Calculated properties

- CdCu4S4Se (R3m): PET-MAD-S 1.6 (machine-learned potential) formation energy per atom -0.32 eV per atom
- IrSb3 (Im-3), -2.4% equibiaxial strain in (111): HSE06 calculated band gap 0.74 eV
- Zn4SbPN6 (Cm): PBEsol orientationally averaged effective hole mass (harmonic average) 0.849 mₑ, GH 77.91 GPa, E_Hill 201.7 GPa, polycrystalline Poisson's ratio ν (Hill average) 0.294, longitudinal wave speed cL in a polycrystal 6.697 km s⁻¹
- Na4HgP2 (R-3m): GW (G0W0 from r2SCAN) calculated band gap 1.97 eV
- NaS2Sc (R3m): HSE06 calculated band gap 2.77 eV
- Pd7Cd (Fm-3m), -1.2% uniaxial strain along [110]: r2SCAN density 11.63 g/cm³, mean NN distance 2.756 Å, minimum first-shell distance around Pd 2.756 Å, largest Pd–ligand distance in the first coordination shell 2.794 Å, avg. transverse strain εT 0.442 %
- LiYAuGa (F-43m): PBEsol (remark: doubtful) ε(0) 26.9
- Y2AlInO6 (Cm): r2SCAN+rVV10 average volume per atom 12.7 Å³ per atom